Computed values

Within r²SCAN+rVV10, a-Li3PS4 (remark: a learned potential made the glass) is found to have a harmonic phonon specific heat at 100 K of 0.475 kJ/(kg K), a harmonic phonon specific heat at 150 K of 0.673 kJ/(kg K), a harmonic phonon specific heat at 200 K of 0.803 kJ/(kg K), a harmonic phonon specific heat at 250 K of 0.888 kJ/(kg K), a harmonic phonon specific heat at room temperature of 0.943 kJ/(kg K) and a harmonic phonon specific heat at 400 K of 1.01 kJ/(kg K).

amorphous boron silicon yttrium oxide (B0.61Si0.23Y0.16O1.615) was studied in r²SCAN+rVV10 (remark: a learned potential made the glass), where its harmonic phonon specific heat at 500 K equals 0.927 kJ/(kg K) and its harmonic phonon specific heat at 600 K equals 0.996 kJ/(kg K).

Within r2SCAN, Fe-Co-P-B metallic glass (25 at.% Co, 20 at.% P and 16 at.% B, balance Fe) (remark: a learned potential made the glass) is found to have a harmonic phonon specific heat at 500 K of 0.529 kJ/(kg K) and a harmonic phonon specific heat at 600 K of 0.539 kJ/(kg K).

a-Al2O3 was studied in r²SCAN+rVV10 (remark: a learned potential made the glass), where its harmonic phonon specific heat at 100 K equals 0.218 kJ/(kg K), its harmonic phonon specific heat at 150 K equals 0.393 kJ/(kg K), its harmonic phonon specific heat at 200 K equals 0.549 kJ/(kg K), its harmonic phonon specific heat at 250 K equals 0.680 kJ/(kg K), its harmonic phonon specific heat at room temperature equals 0.783 kJ/(kg K) and its harmonic phonon specific heat at 400 K equals 0.927 kJ/(kg K).

Within r²SCAN+rVV10, a-Se-Ge-Sb (21 at.% Ge and 6 at.% Sb, balance Se) (remark: a learned potential made the glass) is found to have a harmonic phonon specific heat at 500 K of 0.305 kJ/(kg K) and a harmonic phonon specific heat at 600 K of 0.307 kJ/(kg K).

Within r²SCAN+rVV10, amorphous silicon aluminum yttrium oxide (Si0.48Al0.32Y0.2O1.74) (remark: a learned potential made the glass) is found to have a harmonic phonon specific heat at 500 K of 0.825 kJ/(kg K) and a harmonic phonon specific heat at 600 K of 0.871 kJ/(kg K).

amorphous Zr73W27 was studied in r2SCAN (remark: a learned potential made the glass), where its harmonic phonon specific heat at 500 K equals 0.212 kJ/(kg K) and its harmonic phonon specific heat at 600 K equals 0.213 kJ/(kg K).

Fe-Nb-Si-B metallic glass (16 at.% Nb, 16 at.% Si and 10 at.% B, balance Fe) was studied in r2SCAN (remark: a learned potential made the glass), where its harmonic phonon specific heat at 100 K equals 0.223 kJ/(kg K), its harmonic phonon specific heat at 150 K equals 0.312 kJ/(kg K), its harmonic phonon specific heat at 200 K equals 0.364 kJ/(kg K), its harmonic phonon specific heat at 250 K equals 0.395 kJ/(kg K), its harmonic phonon specific heat at room temperature equals 0.415 kJ/(kg K) and its harmonic phonon specific heat at 400 K equals 0.437 kJ/(kg K).